| Compound | Case | Theory | Remark | Result |
|---|---|---|---|---|
| the reaction Ru(C2H5)Cp(CO)2* + O* → Ru(C2H5)(CO)2* + cyclo[CH(O)CHCHCHCH]* on Ru(10-11) | - | r2SCAN+rVV10//rev-vdW-DF2 | this method puts whole depositions too far uphill | reaction energy (each species adsorbed separately) -0.36 eV |
| HCHO* → HCO* + H* on Mo(110) precovered with 4.5 N(CH3)2/nm² | cell cross-section 1.12 nm^2 | optB88-vdW//rev-vdW-DF2 | not checked against measurements; the layer rearranges into a higher form than its reference, and a lower one may exist | reaction energy (each species adsorbed separately) -0.35 eV |
| amorphous Si2N2O surface with 1.7 NH2/nm², 3.4 OH/nm² and 3.4 NH/nm² | etch step (*NH)2(*O)Si(OH) + HF(g) + H2O(g) → (*NH)2SiF(OH) + *OH + H2O(g) (HF breaking the Si-O back bond, with H2O as the proton's relay), reacting Si: initial d(Si-O) = 1.62, 1.66 Å, d(Si-N) = 1.70, 1.73 Å, 1.66 Å bond broken, 1.18 nm² supercell | RPBE//r2SCAN+rVV10 | not checked against measurements; its edge-sharing tetrahedra may be unusually reactive; one patch of a glass that a learned potential made; one site of one small amorphous model; the surface is metastable, as it has a lower form | reaction energy (from the separated reactants to the separated products) -0.54 eV; reaction energy (from the separated reactants to the adsorbed products, before desorption) -0.64 eV; desorption energy of the gaseous product 0.10 eV |
| SiClI* → SiCl* + I* on Si/Ti-terminated Ti5Si3(0001) | - | optB88-vdW//rev-vdW-DF2 | not checked against measurements; the program warned about an electronic state | reaction energy (each species adsorbed separately) -0.83 eV |
| reaction Hf(CpH)Cl* → HfCl* + CpH* on Hf/N-terminated HfN(100) | - | rev-vdW-DF2 | this method puts whole depositions too far uphill | reaction energy (each species adsorbed separately) 1.09 eV |
| amorphous WO3 | reaction W-O + NH3 → W-NH2 + H-O of one molecule with one W-O bond, mean over 3 typical bonds | r2SCAN on r2SCAN+rVV10 geometries | the same calculation in r2SCAN+rVV10 missed its lab check on reaction energies; a learned potential made the glass; its cells are open ones, with large voids; the search is unsure in glasses with a metal; at some sites the attacked bond doesn't fully break | reaction energy (from the free gas and the empty glass, negative if favourable) 0.10 eV |
| dissociation of adsorbed CoH(PF3)4 into adsorbed Co(PF3)4 and H on Co(0001) | - | r2SCAN+rVV10//rev-vdW-DF2 | this method puts whole depositions too far uphill | reaction energy (each species adsorbed separately) -1.08 eV |
| elementary step SiH2Cl2* → SiHCl2* + H* on the F-precovered (5.1 per nm²) Si-terminated PtSi(011) surface, axes b < a < c | cell cross-section 1.58 nm^2 | optB88-vdW//rev-vdW-DF2 | not checked against measurements | reaction energy (each species adsorbed separately) 0.05 eV |
| loss of the CH3C(O)CHC(CH2)O ligand from adsorbed Ir(CH3C(O)CHC(CH2)O)(C2H4)2, giving Ir(C2H4)2* + CH3C(O)CHC(CH2)O*, on Ir(100) | - | optB88-vdW//rev-vdW-DF2 | this method puts whole depositions too far uphill; a bond is so stretched that an adsorbate may be little more than its pieces | reaction energy (each species adsorbed separately) -0.77 eV |
| α-cristobalite SiO2(101) surface with 4.9 single silanols/nm² | etch step (*O)3SiCl + HCl(g) + H2O(g) → (*O)2SiCl2 + *OH + H2O(g) (HCl breaking the Si-O back bond, with H2O as the proton's relay), supercell cross-section 1.63 nm² | HSE06-D3(BJ)//r2SCAN+rVV10 | not checked against measurements | reaction energy (from the separated reactants to the separated products) 0.90 eV; reaction energy (from the separated reactants to the separated products, at the best site found) 0.11 eV; reaction energy (from the separated reactants to the adsorbed products, before desorption) 0.56 eV |
| bare bixbyite In2O3(111) | etch step *OH + *OH → *O + H2O(g) (H2O forming from OH and a neighbouring OH; once the site has reacted with 2 HF), 1.78 nm² cell | r2SCAN+rVV10 | not checked against measurements; the initial surface may have a lower form | reaction energy (to the separated products) 2.84 eV |
| Co–H bond cleavage CoH* → Co* + H* on the Co/Si-terminated (110) face of CoSi2 | - | rev-vdW-DF2 | this method puts whole depositions too far uphill | reaction energy (each species adsorbed separately) -0.13 eV |